Calculated properties

According to RPBE//r2SCAN+rVV10, the etch step (*O)3SiH + HF(g) + H2O(g) → (*O)2SiHF + *OH + H2O(g) (HF breaking the Si-O back bond, with H2O as the proton's relay) on α-cristobalite SiO2(101) with 4.9 single silanols per nm² (1.63 nm² cell) (remark: not checked against measurements; a better way to the gas may need less) has a desorption energy of the gas-phase product of 0.23 eV.